Calculated properties

crystal & space group & functional & result \\
\hline
cubic InNiPdY & F$\bar{4}$3m & r²SCAN & average Bader volume of Y 14.1 Å³; average Bader volume of Ni 17.5 Å³; average Bader volume of Pd 21.3 Å³; average Bader volume of In 19.6 Å³ \\
orthorhombic CoRh$_{5}$Ti$_{6}$ & Cmmm & r²SCAN & average Bader volume of Ti 9.7 Å³; average Bader volume of Co 15.6 Å³; average Bader volume of Rh 20.2 Å³ \\
KAuNpTe3 & Cmcm & r²SCAN+rVV10 & average Bader volume of K 21.7 Å³; average Bader volume of Au 26.0 Å³; average Bader volume of Np 21.7 Å³; average Bader volume of Te 40.6 Å³ \\
tetragonal BiInNSr$_{2}$ & P4/mmm & r²SCAN+rVV10 & average Bader volume of Sr 19.1 Å³; average Bader volume of In 25.9 Å³; average Bader volume of Bi 48.0 Å³; average Bader volume of N 17.0 Å³ \\
PdPtCuAu & P4mm & r²SCAN & average Bader volume of Pd 14.7 Å³; average Bader volume of Pt 16.9 Å³; average Bader volume of Cu 10.4 Å³; average Bader volume of Au 17.2 Å³ \\
monoclinic Ca$_{2}$Mn$_{2}$O$_{5}$ & Cm & r²SCAN+U & average Bader volume of Ca 11.6 Å³; average Bader volume of Mn 9.2 Å³; average Bader volume of O 13.8 Å³ \\
tetragonal CuPtSc$_{2}$ & P4/mmm & r²SCAN & average Bader volume of Sc 10.8 Å³; average Bader volume of Pt 27.4 Å³; average Bader volume of Cu 20.4 Å³ \\
Ti2Ta3Ru & P63/mmc & r²SCAN & average Bader volume of Ti 12.2 Å³; average Bader volume of Ta 19.8 Å³; average Bader volume of Ru 23.1 Å³ \\